First-principles data

## Ti$_{2}$Si (P6$_{3}$/mmc, #194), (11$\bar{2}$0) surface, t$_{film}$ = 8.8 Å
r²SCAN+rVV10 results
work function: 4.4 eV

## SiTe$_{2}$ (Ibam, #72)
TASK results
calculated band gap: 1.1 eV

## ScVFe$_{4}$ (F$\bar{4}$3m, #216), v$_\text{Fe}$ (q = 0) center, 24-atom supercell
r²SCAN+rVV10 results
remark: doubtful
density of states within about 0.4 eV of the Fermi level: 0.735 states/eV per atom
spin polarisation near the Fermi level: -41.11 %
net spin moment of the cell: 21.92 μB
largest spin moment on one atom: 2.712 μB

## Hf$_{2}$WIrO$_{8}$ (Cmm2, #35), W$_\text{Hf}$ (q = 0) center (site 1 of 2), 24-atom supercell
r2SCAN results
mean outward shift of the defect site's first shell of neighbours: -0.111 Å
largest shift of a host atom: 0.155 Å

## Y2RuNi3P4 (P-4m2), As substituting for P (site 2 of 3), 1 in 16
r2SCAN results
lattice constant a: 3.979 Å
lattice constant c: 9.233 Å
mean distance from the doped site to its 4 nearest neighbours: 2.329 Å
change in volume per atom: 0.692 %

## RhTeCl, sheet
HSE06 results
electron affinity: 4.1 eV

## ZrPt3Se5Te3 (P3m1), S substituting for Se (site 5 of 5), 1 in 15
MACE-MPA-0 (machine-learned potential) results
remark: doubtful: it includes the strain energy of another functional's geometry
substitution energy: -0.2 eV

## CsZnTlF4 (Fmm2)
PBEsol results
hole mass (harmonic mean over directions): 1.640 m_e